First-principles data

r2SCAN gives the Sn–vacancy pair moving on the Ca sublattice in cubic CaF2 (path: the lowest for long-range travel, charge 0) (remark: a rival form or path lies close; not checked against measurements) a migration barrier at a hydrostatic volume change of -1.5% of 2.065 eV, a migration barrier at a hydrostatic volume change of +1.5% of 1.790 eV, a migration barrier at -2% biaxial strain in the (001) plane in the most favourable orientation of 1.988 eV, a migration barrier at +2% biaxial strain in the (001) plane in the most favourable orientation of 1.591 eV, a migration barrier at -1% strain under uniaxial stress along [110] in the most favourable orientation of 1.861 eV and a migration barrier at +1% strain under uniaxial stress along [110] in the most favourable orientation of 1.846 eV.

r2SCAN gives Fe migration by the interstitial mechanism in 3C-SiC in F-43m (path: the lowest for long-range travel, charge +2) (remark: a change of spin could lower the barrier; not checked against measurements) a migration barrier at a hydrostatic volume change of -1.5% of 2.910 eV, a migration barrier at a hydrostatic volume change of +1.5% of 2.565 eV, a migration barrier at -2% biaxial strain in the (001) plane in the most favourable orientation of 2.986 eV, a migration barrier at +2% biaxial strain in the (001) plane in the most favourable orientation of 2.388 eV, a migration barrier at -1% strain under uniaxial stress along [110] in the most favourable orientation of 2.724 eV and a migration barrier at +1% strain under uniaxial stress along [110] in the most favourable orientation of 2.559 eV.

r2SCAN gives Pt migration by the interstitial mechanism in alpha-Al2O3 in R-3c (path: the lowest for long-range travel, charge +2) (remark: a change of spin could lower the barrier; a rival form or path lies close; the supercell may bias an open shell's anisotropy; not checked against measurements) a migration barrier at a hydrostatic volume change of -1.5% of 2.819 eV, a migration barrier at a hydrostatic volume change of +1.5% of 2.514 eV, a migration barrier at -2% biaxial strain in the (001) plane of 2.522 eV, a migration barrier at +2% biaxial strain in the (001) plane of 2.711 eV, a migration barrier at -1% strain under uniaxial stress along [100] in the most favourable orientation of 2.616 eV and a migration barrier at +1% strain under uniaxial stress along [100] in the most favourable orientation of 2.662 eV.

r2SCAN predicts that Pd interstitial migration in B1 MgO (path: the lowest for long-range travel, charge 0) (remark: not checked against measurements) has a migration barrier at a hydrostatic volume change of -1.5% of 0.384 eV, a migration barrier at a hydrostatic volume change of +1.5% of 0.367 eV, a migration barrier at -2% biaxial strain in the (001) plane in the most favourable orientation of 0.355 eV, a migration barrier at +2% biaxial strain in the (001) plane in the most favourable orientation of 0.560 eV, a migration barrier at -1% strain under uniaxial stress along [110] in the most favourable orientation of 0.365 eV and a migration barrier at +1% strain under uniaxial stress along [110] in the most favourable orientation of 0.488 eV.